formula, symmetry, case, method, remark, result
Be2ZnCdSe4, I-4, -, PET-OMat-S (machine-learned potential), -, lowest ω_opt(Γ) (< 0 if imaginary) 70.00 cm^-1
Bi₄As₂S₃, P3̄m1, -, rVV10, -, bulk elastic modulus 45 GPa
IrCu₂Al, F4̄3m, -, LDA (VWN), -, "near-Fermi-level density of states (DOS, window half-width ≈ 0.2 eV) 0.348 states/eV per atom; average Fermi velocity 7.257 10⁵ m/s"
Zr₂P₂S, I4/mmm, -, rSCAN, -, "near-Fermi-level density of states (DOS, window half-width ≈ 0.2 eV) 0.173 states/eV per atom"
ordered In₀.₆₂₅Ga₀.₃₇₅Sb, I4̄m2, -, PET-OMat-S (machine-learned potential), -, heat of formation -0.11 eV per atom
Ba4Tl3InSb4, Cm, -, LDA, doubtful: it includes the strain energy of another functional's geometry, heat of formation -0.68 eV per atom
ordered SrSe₀.₇₅S₀.₂₅, Pm3̄m, -, r2SCAN, -, effective mass of electrons 0.40 m₀
ZrMoSiGe, Pmm2, fixed TiMoSiGe cell, HSE06, -, calculated band gap 0.00 eV